Calculated properties

Compound & Case & Functional & Result \\
\hline
first saddle point on the reaction path for Si–O bond rupture by H$_{3}$PO$_{4}$ in water-solvated Si(OSiH$_{3}$)(OH)$_{2}$-OSiH$_{3}$ (cluster model for SiO$_{2}$) & 4 further explicit waters, etchant at 1 mol/L, associative path; at this point: Si-O forms & B3LYP-D4/C-PCM & Si-O distance (bond to the leaving group) 1.653 Å; magnitude of the imaginary frequency 101 cm-1; Si-O distance (forming bond) 2.173 Å; angle between the forming bond and the bond to the leaving group 85 degrees \\
first intermediate in the aqueous cleavage of the Si-O bond of SiF3-OAl(OH)2(H2O) (a cluster model of a silicate of Al) by H3PO4 & 3 further explicit waters, etchant at 1 mol/L, associative path; at this point: adduct & B3LYP-D4/C-PCM & Si-O distance (bond to the leaving group) 1.597 Å \\
the second intermediate in the aqueous cleavage of the Si-O bond of SiF3-OSn(OH)3 (a cluster model of a silicate of Sn) by HF with H3O⁺ & 3 further explicit waters, etchant at 1 mol/L, its parts already together, associative path; at this point: adduct & B3LYP-D4/C-PCM & Si-O distance (bond to the leaving group) 1.698 Å \\
first intermediate in the aqueous cleavage of the Si-O bond of Si(NH2)3-OSiH3 (a cluster model of silicon oxynitride) by two HF & 3 further explicit waters, etchant at 1 mol/L, its parts already together, associative path; at this point: adduct & B3LYP-D4/C-PCM & Si-O distance (bond to the leaving group) 1.664 Å; Si-F distance (new bond) 1.714 Å; angle between the new bond and the bond to the leaving group 93 degrees \\
second intermediate in the aqueous cleavage of the Si-O bond of SiF3-OHf(OH)3 (a cluster model of a silicate of Hf) by HF2⁻ & 3 further explicit waters, etchant at 1 mol/L, associative path; at this point: adduct & B3LYP-D4/C-PCM & Si-O distance (bond to the leaving group) 1.703 Å \\
second intermediate in the aqueous cleavage of the Si-O bond of Si(OH)2-O in the ring Si(OH)2O(SiH2O)4 (a cluster model of SiO2) by HF with HCl & 3 further explicit waters, etchant at 1 mol/L, its parts already together, associative path; at this point: adduct & B3LYP-D4/C-PCM & Si-O distance (bond to the leaving group) 1.897 Å; Si-F distance (new bond) 1.691 Å; angle between the new bond and the bond to the leaving group 178 degrees \\
the fourth transition state in the aqueous cleavage of the Si-O bond of Si(NH2)2(OH)-OSiH3 (a cluster model of silicon oxynitride) by HO2⁻ (keeping its O-O bond) & 3 further explicit waters, etchant at 1 mol/L, associative path; at this point: Si-O breaks & B3LYP-D4/C-PCM & Si-O distance (bond to the leaving group) 2.502 Å; magnitude of the imaginary frequency 129 cm-1 \\
second transition state in the aqueous cleavage of the Si-O bond of Si(OH)3-OSn(OH)3 (a cluster model of a silicate of Sn) by HF & 3 further explicit waters, etchant at 1 mol/L, associative path; at this point: 2 H transfers & B3LYP-D4/C-PCM & Si-O distance (bond to the leaving group) 1.731 Å; magnitude of the imaginary frequency 478 cm-1 \\
second intermediate in the aqueous cleavage of the Si-O bond of Si(OSiH3)3-OSiH3 (a cluster model of SiO2) by two HF & 3 further explicit waters, etchant at 1 mol/L, its parts already together, associative path; at this point: adduct & B3LYP-D4/C-PCM & Si-O distance (bond to the leaving group) 1.644 Å; Si-F distance (new bond) 1.713 Å; angle between the new bond and the bond to the leaving group 94 degrees \\
the second transition state in the aqueous cleavage of the Si-O bond of Si(CH3)(OH)2-OSiH3 (a cluster model of a low-k organosilicate) by HF & 2 further explicit waters, etchant at 1 mol/L, associative path; at this point: 2 H transfers & B3LYP-D4/C-PCM & Si-O distance (bond to the leaving group) 1.805 Å; magnitude of the imaginary frequency 606 cm-1 \\
first reaction intermediate in the aqueous-phase scission of the Si–O linkage of Si(OSiH$_{3}$)F$_{2}$–OSiH$_{3}$ (modelling SiO$_{2}$) by F⁻ & 2 further explicit waters, etchant at 1 mol/L, associative path; at this point: adduct & B3LYP-D4/C-PCM & Si-O distance (bond to the leaving group) 1.655 Å \\
the second transition state in the aqueous cleavage of the Si-O bond of Si(CH3)(OH)2-OSiH3 (a cluster model of a low-k organosilicate) by OH⁻ & 4 further explicit waters, etchant at 1 mol/L, associative path; at this point: Si-O breaks & B3LYP-D4/C-PCM & Si-O distance (bond to the leaving group) 2.297 Å; magnitude of the imaginary frequency 174 cm-1 \\
second transition state in the aqueous cleavage of the Si-O bond of SiF3-OSn(OH)3 (a cluster model of a silicate of Sn) by HF & 3 further explicit waters, etchant at 1 mol/L, associative path; at this point: 2 H transfers & B3LYP-D4/C-PCM & Si-O distance (bond to the leaving group) 1.657 Å; magnitude of the imaginary frequency 504 cm-1 \\
first intermediate in the aqueous cleavage of the Si-O bond of Si(OH)3-OSi(CH3)3 (a cluster model of a silylated oxide or low-k film) by H3PO4 & 3 further explicit waters, etchant at 1 mol/L, associative path; at this point: adduct & B3LYP-D4/C-PCM & Si-O distance (bond to the leaving group) 1.642 Å \\
second intermediate along the reaction coordinate for Si–O cleavage by HF$_{2}$⁻ in water (SiO$_{2}$ modeled as a Si(OSiH$_{3}$)(OH)$_{2}$-OSiH$_{3}$ cluster) & 4 further explicit waters, etchant at 1 mol/L, associative path; at this point: adduct & B3LYP-D4/C-PCM & Si-O distance (bond to the leaving group) 1.875 Å; Si-F distance (new bond) 1.707 Å; angle between the new bond and the bond to the leaving group 178 degrees \\
second transition state for Si–O bond cleavage in Si(OH)$_{2}$F-OSi(OH)$_{3}$ (SiO$_{2}$ cluster model) by HF in aqueous solution & 4 further explicit waters, etchant at 1 mol/L, associative path; at this point: H transfer & B3LYP-D4/C-PCM & Si-O distance (bond to the leaving group) 1.811 Å; magnitude of the imaginary frequency 496 cm-1 \\
fifth transition state in the aqueous cleavage of the Si-O bond of SiF3-OSn(OH)3 (a cluster model of a silicate of Sn) by OH⁻ & 3 further explicit waters, etchant at 1 mol/L, associative path; at this point: Si-O breaks & B3LYP-D4/C-PCM & Si-O distance (bond to the leaving group) 2.973 Å; magnitude of the imaginary frequency 59 cm-1 \\
third transition state for Si–O bond cleavage in Si(OSiH$_{3}$)(OH)$_{2}$-OSiH$_{3}$ (SiO$_{2}$ cluster model) by H$_{3}$PO$_{4}$ in water & 1 further explicit water, etchant at 1 mol/L, associative path; at this point: Si-O breaks & B3LYP-D4/C-PCM & Si-O distance (bond to the leaving group) 2.250 Å; magnitude of the imaginary frequency 87 cm-1 \\
the second transition state in the aqueous cleavage of the Si-O bond of Si(C(CH3)3)(OH)2-OSiH3 (a cluster model of a low-k film or a silane's monolayer) by HF2⁻ & 3 further explicit waters, etchant at 1 mol/L, associative path; at this point: Si-O breaks and H transfer & B3LYP-D4/C-PCM & Si-O distance (bond to the leaving group) 1.916 Å; magnitude of the imaginary frequency 129 cm-1 \\
first transition state in the aqueous cleavage of the Si-O bond of Si(OH)3-OPO(OH)2 (a cluster model of phosphosilicate glass) by HF2⁻ with NH4⁺ & 3 further explicit waters, etchant at 1 mol/L, its parts already together, associative path; at this point: Si-F forms and 2 H transfers & B3LYP-D4/C-PCM & Si-O distance (bond to the leaving group) 1.654 Å; magnitude of the imaginary frequency 187 cm-1; Si-F distance (forming bond) 2.214 Å; angle between the forming bond and the bond to the leaving group 84 degrees \\
fifth intermediate in the aqueous cleavage of the Si-O bond of SiF3-OAl(OH)3⁻ (a cluster model of a silicate of Al) by water & 3 further explicit waters, in pure water, associative path; at this point: adduct & B3LYP-D4/C-PCM & Si-O distance (bond to the leaving group) 1.916 Å \\
the fifth transition state in the aqueous cleavage of the Si-O bond of SiF3-OGa(OH)2(H2O) (a cluster model of a silicate of Ga) by F⁻ & 3 further explicit waters, etchant at 1 mol/L, associative path; at this point: Si-O breaks & B3LYP-D4/C-PCM & Si-O distance (bond to the leaving group) 2.911 Å; magnitude of the imaginary frequency 85 cm-1 \\
second intermediate in the aqueous cleavage of the Si-O bond of Si(OH)3-OAs(OH)2 (a cluster model of arsenic-doped oxide) by H2F3⁻ & 3 further explicit waters, etchant at 1 mol/L, associative path; at this point: adduct & B3LYP-D4/C-PCM & Si-O distance (bond to the leaving group) 1.948 Å; Si-F distance (new bond) 1.687 Å; angle between the new bond and the bond to the leaving group 178 degrees \\
reactant complex of the gas-phase ligand exchange Ni(acac)2 + SiCl4 → Ni(acac)Cl + SiCl3OC(CH3)(CHC(CH3)(O)) & triplet; acac: acetylacetonate & ωB97X-D3(BJ) & Si-O distance (bond that the reaction forms) 3.28 Å; Si-O Mayer bond order (bond that the reaction forms) 0.00 \\
first intermediate in the cleavage of the Si–O bond of the SiO$_{2}$ cluster model SiF$_{3}$-OSiH$_{3}$ by H$_{3}$PO$_{4}$ in aqueous solution & 2 further explicit waters, etchant at 1 mol/L, associative path; at this point: adduct & B3LYP-D4/C-PCM & Si-O distance (bond to the leaving group) 1.643 Å \\
first transition state in the aqueous cleavage of the Si-O bond of Si(OSiH3)(OH)2-OH (a cluster model of SiO2) by HF with HCl & 3 further explicit waters, etchant at 1 mol/L, its parts already together, associative path; at this point: Si-F forms and 3 H transfers & B3LYP-D4/C-PCM & Si-O distance (bond to the leaving group) 1.639 Å; magnitude of the imaginary frequency 236 cm-1; Si-F distance (forming bond) 2.184 Å; angle between the forming bond and the bond to the leaving group 81 degrees \\
the second transition state in the aqueous cleavage of the Si-O bond of SiF-O at a corner of the prism Si6O9, on the edge between its two triangles, whose other corners bear H (a cluster model of SiO2) by OH⁻ & 3 further explicit waters, etchant at 1 mol/L, associative path; at this point: Si-O breaks & B3LYP-D4/C-PCM & Si-O distance (bond to the leaving group) 2.401 Å; magnitude of the imaginary frequency 135 cm-1 \\
the fourth transition state in the aqueous cleavage of the Si-O bond of Si(NH2)(OH)2-OSiH3 (a cluster model of silicon oxynitride) by H3PO4 with H3O⁺ & 3 further explicit waters, etchant at 1 mol/L, its parts already together, associative path; at this point: Si-O breaks and H transfer & B3LYP-D4/C-PCM & Si-O distance (bond to the leaving group) 1.654 Å; magnitude of the imaginary frequency 72 cm-1 \\
first intermediate in the aqueous cleavage of the Si-O bond of Si(NH2)(OH)2-OSiH3 (a cluster model of silicon oxynitride) by H2F3⁻ & 3 further explicit waters, etchant at 1 mol/L, associative path; at this point: adduct & B3LYP-D4/C-PCM & Si-O distance (bond to the leaving group) 1.667 Å; Si-F distance (new bond) 1.715 Å; angle between the new bond and the bond to the leaving group 92 degrees \\
second saddle point on the path by which water, aided by H$_{3}$PO$_{4}$, cleaves the Si–O bond of the SiO$_{2}$ model compound Si(OSiH$_{3}$)$_{2}$(OH)-OH in aqueous solution & 3 further explicit waters, etchant at 1 mol/L, associative path; at this point: Si-O breaks and 2 H transfers & B3LYP-D4/C-PCM & Si-O distance (bond to the leaving group) 1.809 Å; magnitude of the imaginary frequency 598 cm-1 \\
the first transition state in the aqueous cleavage of the Si-O bond of SiF3-OHf(OH)3 (a cluster model of a silicate of Hf) by water & 3 further explicit waters, in pure water, associative path; at this point: Si-O forms and H transfer & B3LYP-D4/C-PCM & Si-O distance (bond to the leaving group) 1.582 Å; magnitude of the imaginary frequency 172 cm-1; Si-O distance (forming bond) 2.247 Å; angle between the forming bond and the bond to the leaving group 85 degrees \\
the first intermediate in the aqueous cleavage of the Si-O bond of Si(OH)2-O in the ring Si(OH)2O(SiH2O)4 (a cluster model of SiO2) by HF2⁻ with NH4⁺ & 3 further explicit waters, etchant at 1 mol/L, its parts already together, associative path; at this point: adduct & B3LYP-D4/C-PCM & Si-O distance (bond to the leaving group) 1.789 Å; Si-F distance (new bond) 1.709 Å; angle between the new bond and the bond to the leaving group 177 degrees \\